Calculated properties

1. InSn₂Bi(101) surface [No. 59]: r2SCAN+rVV10 work function Φ 3.99 eV
2. BaAg5 [P6/mmm], (21-30) surface: DFT (r2SCAN) work function Φ 3.14 eV
3. Li3Cu8 [P-1], (11-3) surface: DFT (r2SCAN) work function Φ 3.79 eV
4. ordered Mg₁.₅Zn₀.₅Au(112̄0) surface [No. 164]: DFT (r2SCAN) work function Φ 3.98 eV
5. La4Ir6O19 [I23], (100) surface: DFT (r2SCAN) work function Φ 4.98 eV
6. PdAg2Se [Cmcm], (010) surface: RPBE work function Φ 4.49 eV
7. Nb₄Re(011̄2) surface [No. 166]: DFT (r2SCAN) work function Φ 3.63 eV
8. Nb₆RuZn(111) surface [No. 200]: DFT (r2SCAN) work function Φ 3.76 eV
9. YZr4Ru5 [P4/mmm], (110) surface: DFT (r2SCAN) work function Φ 4.01 eV
10. Nb₄W₅(301) surface [No. 139]: DFT (r2SCAN) work function Φ 4.62 eV
11. α-scandium(112̄0) surface: DFT (r2SCAN) work function Φ 3.19 eV; vs experiment: Sc (hcp, P63/mmc): work function 3.5 eV
12. ScZr₅N₄(401) surface [No. 12]: DFT (r2SCAN) work function Φ 3.43 eV